Calculated properties

Compound	System	Functional	Remark	d(Cl-Mg) in the product for the intended bond [Å]
(110)-oriented MgF2 surface	ligand transfer F* + AlCl2(CH3) → Cl* + AlFCl(CH3), which hands Cl to a top Mg atom (originally bonded to 5 F), simulation cell with a 1.58 nm² cross-section parallel to the surface	r2SCAN+rVV10	the ligand ends on another atom	3.78